Calculated properties

DFT-HSE06 gives triclinic Rb₂AuBr₂Cl₂ (P1̄, no. 2) a highest Au on-site moment magnitude within atom-centered spheres of 0.41 μ_B and a highest Br on-site moment magnitude within atom-centered spheres of 0.11 μ_B.
DFT-r2SCAN gives hexagonal SrZrZn₄ (P6/mmm, no. 191) a NN Zn–Zn separation of 2.53 Å, a nearest-neighbour Zr–Zn distance of 2.89 Å and a nearest-neighbour Sr–Zn distance of 3.45 Å.
DFT-r2SCAN gives tetragonal CaCuAgSn₂ (I4̄m2, no. 119) a partial DOS of Ca 3d states at EF per eV and Ca atom of 0.27, a partial DOS of Cu 3d states at EF per eV and Cu atom of 0.13, a partial DOS of Ag 4d states at EF per eV and Ag atom of 0.077, a partial DOS of Sn 5s states at EF per eV and Sn atom of 0.044 and a partial DOS of Sn 5p states at EF per eV and Sn atom of 0.48.
r2SCAN+rVV10 shifted to the HSE06 gap predicts that AgAuS (P21/m) has a static refractive index n(0) of 3.04, an electronic dielectric constant of 9.22, a n(589 nm) of 3.56, a long-wavelength birefringence of 0.570, a birefringence at 589 nm of 1.008 and an E_onset (direct absorption, α = 1/μm) of 0.87 eV.